DFT results

| Crystal | Symmetry | System | Method | Remark | Result |
|---|---|---|---|---|---|
| tetra-auricupride (CuAu) | - | Mo substitutional on Au, on 1 of 16 sublattice sites | DFT (LDA) | doubtful: it includes the strain energy of another functional's geometry | substitution energy 1.63 eV |
| ZnSr$_4$Ba | #123 | - | DFT (PBEsol) | - | elastic stiffness constant C$_{33}$ 18.93 GPa; elastic stiffness constant C$_{44}$ 11.57 GPa; ν$_H$ 0.255; polycrystalline P-wave velocity 2.698 km s⁻¹; v$_t$ (polycrystal) 1.548 km s⁻¹; Debye temperature derived from elastic moduli 144.6 K |
| (110) InRh$_3$Mg$_2$ surface | #123 | film 8.9 angstroms in thickness | r2SCAN+SOC | - | E$_{vac}$ − E$_F$ 4.38 eV |
| HgZn3S4 | Pmn21 | Cu substituting for Zn (site 1 of 2), 1 in 12 | hybrid DFT (HSE06) | - | computed maximum bandgap in the neighbourhood of the Fermi energy 1.318 eV; computed gap between the highest occupied and lowest unoccupied levels 0.763 eV; net μ$_{spin}$ per cell 1 Bohr magnetons; largest local spin magnetic moment μ$_{spin}$ 0.494 Bohr magnetons |
| davemaoite (calcium metasilicate) | #221 | - | hybrid DFT (HSE06) | - | computed maximum bandgap in the neighbourhood of the Fermi energy 5.757 eV; computed gap between the highest occupied and lowest unoccupied levels 5.757 eV |
| InRuSc | - | (10$\bar{1}$0)-cut slab, thickness ≈ 11 Å, indices referred to the ordered cell, Cd substituted for the outermost In | DFT (PBEsol) | - | density of states N(E) averaged over approximately E$_F$ ± 0.2 eV 0.759 states/eV per atom |
| (10$\bar{1}$0) Al$_5$V surface | #182 | film 12.6 angstroms in thickness | DFT (r2SCAN) | doubtful | E$_{vac}$ − E$_F$ 3.88 eV |
| (001) PdIrHf$_2$ surface | #63 | film 8.6 angstroms in thickness | r2SCAN+SOC | doubtful: it includes the strain energy of another functional's geometry | surface energy σ 1.94 J/m^2 |